DFT results

We ran r²SCAN on Sn_Mo in Zn2Mo3O8 in P6_3mc (substituted fraction x = 1/6) (remark: doubtful: the cells may differ in a second way, such as a distortion that only some of them made, so their differences needn't come from the stated change) and found that its change in volume per atom is 0.237 %.
We ran PBEsol on Hf_Ba in BaAuZn2Ga in I4mm (substituted fraction x = 1/5) and found that its change in volume per atom is -6.086 %.
We ran r²SCAN on Ti substituting for Te (site 5 of 5) in In7Te10 in R32 (1 in 20) and found that its change in volume per atom is -7.940 %.
We ran r²SCAN on Cd substituting for Tl in PdAgTl2Cl6 in I4/m (1 in 6) and found that its change in volume per atom is 0.912 %.
We ran HSE06 on Pt_Si in Si2CN4 in Aea2 (x_Pt = 12.5%) (remark: doubtful: two programs disagree under PBEsol) and found that its change in volume per atom is -1.770 %.
We ran r²SCAN on O_N in α-trilithium nitride (substituted fraction x = 1/8) (remark: doubtful) and found that its change in volume per atom is -0.721 %.
When Ru_Ge (next to 3 Co and 6 Ti) in TiCoGe in P31m (substituted fraction x = 1/9) is calculated with r²SCAN (remark: doubtful: the reference from which the result counts may be unsound), the change in volume per atom is 1.128 %.
When Nb_Ag in 2H-metallic silver (x_Nb = 2.78%) is calculated with r²SCAN (remark: doubtful: the differences between the cells may be largely numerical noise or rounding), the change in volume per atom is 0.164 %.
We ran r²SCAN on Sb substituting for C in trigonal silver fulminate (AgNCO) in R-3 (1 in 6) (remark: doubtful) and found that its change in volume per atom is 2.538 %.
We ran r²SCAN on Cd substituting for Cu (next to 4 Cu, 2 Fe and 8 Hf) in Hf4FeCu3 in Pmmm (1 in 12) and found that its change in volume per atom is 1.731 %.
We ran r²SCAN on Se_Cl in CsVCl6 in F-43m (substituted fraction x = 1/24) and found that its change in volume per atom is 1.663 %.
We ran r²SCAN on Cu substituting for Ru (site 2 of 2) in 6H-BaRuO3 in P63/mmc (1 in 6) (remark: doubtful: the cells may be in different spin or electronic states, so their differences needn't come from the stated change) and found that its change in volume per atom is 1.787 %.
When Sr_Mo in Mg2Mo3O8 in P6_3mc (substituted fraction x = 1/6) is calculated with r²SCAN (remark: doubtful: the reference from which the result counts may be unsound), the change in volume per atom is 4.073 %.
We ran r²SCAN on N_S in TiNb3S6 in P6_322 (substituted fraction x = 1/24) (remark: doubtful: the cells may be in different spin or electronic states, so their differences needn't come from the stated change) and found that its change in volume per atom is -1.571 %.
We ran r²SCAN on Na substituting for Pd in pyrite-type PdN2 in Pa-3 (1 in 8) (remark: doubtful) and found that its change in volume per atom is 4.245 %.
When Al_Zn in HZnOF in Pnma (substituted fraction x = 1/8) is calculated with r²SCAN (remark: doubtful), the change in volume per atom is 1.839 %.
When vanadium replacing hafnium (9-fold site) in Hf2MoPtSi2 in Pmn2_1 (substituted fraction x = 1/8) is calculated with r²SCAN, the change in volume per atom is -1.396 %.
We ran HSE06 on Sc_Ba in Ba3W2O9 in R-3c (substituted fraction x = 1/6) and found that its change in volume per atom is 1.185 %.
When Hf_Tl in Na2TlFeO4 in P2/m (substituted fraction x = 1/4) is calculated with r²SCAN (remark: doubtful), the change in volume per atom is -0.618 %.
When La substituting for V in VPd3 in Pm-3m (1 in 8) is calculated with r²SCAN (remark: doubtful), the change in volume per atom is 3.008 %.
When Bi substituting for Mo (site 2 of 5) in Ta2WMo5N8 in P3m1 (20% Bi) is calculated with r²SCAN, the change in volume per atom is 11.06 %.
When Sb_Se (site 2 of 4) in Mo2CrS2Se4 in P3m1 (substituted fraction x = 1/16) is calculated with r2SCAN+rVV10 (remark: doubtful), the change in volume per atom is 3.686 %.
We ran r²SCAN on Sb_Fe in iron monoboride (FeB) in Cmcm (substituted fraction x = 1/12) (remark: doubtful: two programs disagree under PBEsol) and found that its change in volume per atom is 5.098 %.
When I_S (site 1 of 4) in selenium disulphide (SeS2) in P1 (x_I = 12.5%) is calculated with r2SCAN+D3(BJ), the change in volume per atom is 3.377 %.
When Sr substituting for Rb in Rb2VCl4Br2 in I4/mmm (1 in 8) is calculated with r²SCAN (remark: doubtful: the cells may be in different spin or electronic states, so their differences needn't come from the stated change), the change in volume per atom is 0.464 %.
We ran r²SCAN on Zn substituting for Li in LiSbF6 in R-3 (1 in 4) and found that its change in volume per atom is 3.018 %.
When Ag substituting for Au (site 6 of 7) in Pd2Au7CuSn6 in Pm (1 in 14) is calculated with r²SCAN (remark: doubtful: the reference from which the result counts may be unsound), the change in volume per atom is -1.003 %.
We ran PBEsol on Mo substituting for Sr in cubic perovskite SrFeO3 in Pm-3m (1 in 7) and found that its change in volume per atom is 0.420 %.
We ran r²SCAN on Ge_Ga (site 3 of 3) in Ca2Cu3ZnGa4 in P-4m2 (substituted fraction x = 1/16) and found that its change in volume per atom is -0.166 %.
When Al_Zn (next to 3 Au and 9 Zn) in AuZn5 in P-62m (x_Al = 20%) is calculated with r²SCAN (remark: doubtful), the change in volume per atom is 2.885 %.
We ran r²SCAN on Ge_C in Yb3InC in Pm-3m (substituted fraction x = 1/7) and found that its change in volume per atom is 4.796 %.
We ran r2SCAN+D3(BJ) on Ti_Ta (site 1 of 2) in 4Hc-tantalum(IV) selenide (substituted fraction x = 1/16) (remark: doubtful: the cells may differ in a second way, such as a distortion that only some of them made, so their differences needn't come from the stated change) and found that its change in volume per atom is 0.243 %.